- L12 Cu₃Ag: r²SCAN absorption cross section per unit volume of a small sphere in water from 400 to 700 nm 31 μm²/μm³, absorption cross section per unit volume of a small sphere in water from 700 to 1350 nm 0.73 μm²/μm³
- tetragonal Rb₁₀Te₄Se (I4/m, No. 87): r2SCAN+rVV10 enthalpy of formation -1.20 eV/atom